Computed values

| formula | symmetry | theory | result |
|---|---|---|---|
| RbPbTbCl6 | P-31c | r2SCAN+rVV10 | electron mass m* in the basal (ab) plane 3.0 m_e; electron effective mass along [001] 3.1 m_e |
| Al₅W₂ | P4/mbm | r²SCAN | electric field gradient Vzz at W -27.3 ×10²¹ V/m²; asymmetry parameter η of the W EFG tensor 0.13 |